{"formula": "RuCo₂Ni₂Al₅", "sg": "R3m, #160", "xc": "PET-OMat-S (machine-learned potential)", "remark": "without LO-TO splitting", "ω_max(Γ) [1/cm]": 350}
{"formula": "Hf2TaSi2", "sg": "P4/mbm", "xc": "PET-OMat-S (machine-learned potential)", "remark": "without LO-TO splitting", "ω_max(Γ) [1/cm]": 444}
{"formula": "Mo2SSe3", "sg": "P3m1", "case": "+1.5% biaxial strain in the (0001) plane", "xc": "r²SCAN+D3(BJ)", "remark": "without LO-TO splitting", "ω_max(Γ) [1/cm]": 432}
{"formula": "TaWNbC3", "sg": "P3m1", "xc": "MACE-MPA-0 (machine-learned potential)", "remark": "without LO-TO splitting", "ω_max(Γ) [1/cm]": 593}
{"formula": "HfNb3Mo3Al", "sg": "R3", "xc": "MACE-MPA-0 (machine-learned potential)", "remark": "without LO-TO splitting", "ω_max(Γ) [1/cm]": 256}
{"formula": "TaSnSe₂", "sg": "P6₃/mmc, #194", "xc": "DFT-PBEsol", "remark": "without LO-TO splitting", "ω_max(Γ) [1/cm]": 282}
{"formula": "In₄BPSb₄", "sg": "R3m, #160", "xc": "DFT-PBEsol", "remark": "without LO-TO splitting", "ω_max(Γ) [1/cm]": 530}
{"formula": "RbMgAs", "sg": "P4/nmm, #129", "xc": "PBEsol+D3(BJ)", "remark": "without LO-TO splitting", "ω_max(Γ) [1/cm]": 307}
{"formula": "Ta₂Cd", "sg": "Fmmm, #69", "xc": "SG4", "remark": "without LO-TO splitting", "ω_max(Γ) [1/cm]": 174}
{"formula": "TaZn", "sg": "P4/nmm, #129", "xc": "DFT-PBEsol", "remark": "without LO-TO splitting", "ω_max(Γ) [1/cm]": 189}
{"formula": "YAuSi", "sg": "P6₃/mmc, #194", "xc": "DFT-r2SCAN", "remark": "without LO-TO splitting", "ω_max(Γ) [1/cm]": 324}
{"formula": "C₂₈H₁₄Cl₂N₄", "sg": "P1̄, #2", "case": "+2.25% equibiaxial strain in (001)", "xc": "rVV10", "remark": "without LO-TO splitting", "ω_max(Γ) [1/cm]": 3119}
{"formula": "Cu₃PS₄", "sg": "P4̄3m, #215", "xc": "PET-OMAD-S (machine-learned potential)", "remark": "without LO-TO splitting", "ω_max(Γ) [1/cm]": 442, "experiment": "Cu3PS4 (Pmn21): highest zone-centre phonon 539 cm⁻¹ (298 K, A' mode, IR and Raman)"}
{"formula": "LaCuAuSn₂", "sg": "I4̄m2, #119", "xc": "DFT-HSE06", "remark": "without LO-TO splitting", "ω_max(Γ) [1/cm]": 193}
{"formula": "Sc₃Ni", "sg": "Cmcm, #63", "xc": "MACE-MPA-0 (machine-learned potential)", "remark": "without LO-TO splitting", "ω_max(Γ) [1/cm]": 196}
{"formula": "Ca₄SeTe₃", "sg": "Cmmm, #65", "xc": "PET-MAD-S 1.6 (machine-learned potential)", "remark": "without LO-TO splitting", "ω_max(Γ) [1/cm]": 241}